DFT results

HfCo2RuB (P4/mmm); r2SCAN; nearest neighbours (Co–B): 1.94 Å; nearest neighbours (Ru–B): 2.03 Å; nearest neighbours (Hf–Ru): 2.75 Å
triclinic C₁₁H₁₁ClN₂O₂S (P1̄); r²SCAN+rVV10; nearest neighbours (C–Cl): 1.74 Å
orthorhombic Pd₂SnP (Pnma); r2SCAN; nearest neighbours (Pd–P): 2.37 Å; nearest neighbours (Pd–Sn): 2.65 Å
tetragonal Y₅GaTe₄ (I4/m); r²SCAN+rVV10; nearest neighbours (Y–Ga): 2.84 Å; nearest neighbours (Y–Te): 3.06 Å
tetragonal Ca₂Cu₄SnAs₃ (P4̄m2); r2SCAN; nearest neighbours (Cu–As): 2.35 Å; nearest neighbours (Cu–Sn): 2.60 Å; nearest neighbours (Ca–As): 3.12 Å
rhombohedral Co₂NiCu (R3̄m); r2SCAN; nearest neighbours (Co–Co): 2.46 Å; nearest neighbours (Cu–Cu): 2.46 Å; nearest neighbours (Ni–Ni): 2.46 Å
LaNi3PtB (P6/mmm); r2SCAN; nearest neighbours (Ni–B): 2.03 Å; nearest neighbours (Ni–Pt): 2.64 Å; nearest neighbours (La–Ni): 2.94 Å; nearest neighbours (La–Pt): 3.00 Å
monoclinic Sr₃Ag₂Sn₄ (C2/m); r2SCAN; nearest neighbours (Ag–Sn): 2.69 Å; nearest neighbours (Sr–Ag): 3.52 Å; nearest neighbours (Sr–Sn): 3.53 Å